At the DFT-HSE06 level, Ga on Zr's site next to Si on Zr's site in monoclinic ZrO2 in P21/c (charge 0, spin 1/2, about C1 symmetry, nucleus: Zr with 7 O at 2.06 to 2.22 Å, 2.22 Å from the atom with the most spin) (remark: a lower, rearranged state exists; the isotropic part lacks core polarization) shows an axial ⁹¹Zr hyperfine coupling b (A∥ = a + 2b) of 0.72 MHz.